DFT results

Si(100)-(2×1) with two Cl atoms per dimer, one at each end, surface Si atom (bonded to Cl and 2 Si, and to C of the adsorbate; 1.7 Å below the adsorbate-free surface's top heavy atom) beside reacted acetone (inserted into a surface Si-Si bond), at a coverage of 0.85/nm² | HSE06 ΔSCF on r2SCAN+rVV10 geometries (remark: other products may be lower) | Si 2p3/2 core-electron binding energy (CEBE) from the adsorbate-free substrate's vacuum level on a scale anchored to one measured line 106.02 eV | Si 2p3/2 CLS relative to the substrate component 0.95 eV
bare NiSi(010), in the setting Pnma, whose b is the shortest axis, surface Si atom (bonded to 4 Ni and Si, and to C of the adsorbate; 0.1 Å above the adsorbate-free surface's top heavy atom; one of 2 alike) beside intact adsorbed thiophene, coverage 0.89 per nm² | PBEsol ΔSCF on r2SCAN+rVV10 geometries (remark: its lab check passed, but had no case like this; the thin slab distorts; the surface is metastable, as it has a lower form) | Si 2p3/2 XPS peak position on a Fermi-referenced binding-energy scale calibrated with one measured line 99.55 eV | Si 2p3/2 CLS relative to the substrate component -0.22 eV
β-Si3N4 (10-10) facet functionalized with NH2 at 4.5/nm² and NH at 4.5/nm² | PBEsol ΔSCF on r2SCAN+rVV10 geometries (remark: its lab check passed, but had no case like this) | BE(Si 2p3/2) relative to E_vac for interior atoms ~4 Å beneath the surface (single-line experimental calibration) 105.45 eV | BE(N 1s) relative to E_vac for interior atoms ~4 Å beneath the surface (single-line experimental calibration) 401.47 eV
dried amorphous SiO2, with strained, exposed Si and 1.4 free OH per nm², Si atom (in C3H9Si; bonded to 3 C, and to O of the surface) of the adsorbed product of the step O-H* + SiMe3(NMe2) → O-SiMe3* + HNMe2, coverage 0.69 per nm² | r2SCAN ΔSCF on r2SCAN+rVV10 geometries (remark: its lab check passed, but had no case like this; one small patch, and a learned potential made the glass; the surface is metastable, as it has a lower form; the product may have lower forms) | Si 2p3/2 core-electron binding energy (CEBE) from the adsorbate-free substrate's vacuum level on a scale anchored to one measured line 106.34 eV | Si 2p3/2 CLS relative to the substrate component -2.47 eV | initial-state contribution to the substrate-referenced silicon 2p3/2 binding-energy shift -2.34 eV | final-state contribution to the Si 2p3/2 core-level shift relative to the substrate peak -0.13 eV
clean CoSi2(111) surface with Si–Co–Si trilayer termination, surface Si atom (bonded to 3 Co and 2 Si, and to Cl and W of the adsorbate; 0.1 Å above the adsorbate-free surface's top heavy atom) beside reacted WCl5 (split into Cl2W (on Co and Si), 2 × Cl (on Si) and Cl (on Co and Si)), at a coverage of 0.91/nm² | r2SCAN ΔSCF on r2SCAN+rVV10 geometries (remark: its lab check passed, but had no case like this; other products may be lower) | Si 2p3/2 XPS peak position on a Fermi-referenced binding-energy scale calibrated with one measured line 99.64 eV | Si 2p3/2 CLS relative to the substrate component 0.25 eV | initial-state contribution to the substrate-referenced silicon 2p3/2 binding-energy shift 0.21 eV | final-state contribution to the Si 2p3/2 core-level shift relative to the substrate peak 0.04 eV